DFT results

Fe2Co (I4/mmm) / r2SCAN / ρ 8.20 g/cm3 / ΔE vs. competing phases -1 meV/atom / E_coh per atom 4.85 eV per atom / Fermi-level density of states 0.31 per eV per atom
W3S7 (C2) / r²SCAN+rVV10 / ρ 6.47 g/cm3 / ΔE vs. competing phases 11 meV/atom / E_coh per atom 5.49 eV per atom
ZrSi2-type titanium digermanide, nonmagnetic calculation / r2SCAN / ρ 6.65 g/cm3 / E_coh per atom 4.55 eV per atom / Fermi-level density of states 0.261 per eV per atom [experiment: TiGe2 (TiSi2 type, Fddd): density = 6.69 g/cm³ (X-ray)]
RuAs4 (P21/c), no spin / r²SCAN+rVV10 / ρ 7.12 g/cm3 / E_coh per atom 4.01 eV per atom
KMnMoO4F (C2/c) / r2SCAN / ρ 3.67 g/cm3 / ΔE vs. competing phases -14 meV/atom / E_coh per atom 5.13 eV per atom
BaAgZnO3 (P4/nmm) / r2SCAN / ρ 5.87 g/cm3 / ΔE vs. competing phases 315 meV/atom / E_coh per atom 3.79 eV per atom / Fermi-level density of states 0.20 per eV per atom
TeSeO (P2_1/c) / r²SCAN+rVV10 / ρ 5.65 g/cm3 / ΔE vs. competing phases 138 meV/atom / E_coh per atom 3.11 eV per atom
La12CoNiSb10Te2 (Pmm2) / r2SCAN / ρ 6.36 g/cm3 / ΔE vs. competing phases 71 meV/atom / E_coh per atom 4.75 eV per atom / Fermi-level density of states 0.31 per eV per atom